First-principles data

When monoclinic Sr2Zn2In2Al3Ga (C2) is calculated with HSE06 hybrid DFT, the formation energy per atom is -0.3 eV/atom.

We ran vdW-DF-cx on Zr2CN (P4mm) and found that its calculated band gap Eg is 0.0 eV.